When S-for-Cu substitution at the (101)[010] symmetric tilt grain boundary in the θ phase CuAl2 (1 solute atom per 0.92 nm²) is calculated with RPBE (remark: not checked against measurements; a lower structure of the clean boundary exists; the solute relaxes over 1 Å off that site), the segregation energy from its most stable form, off the lattice sites beside an empty Cu site, in bulk CuAl2 (negative if bound) (most stable site) is -0.52 eV.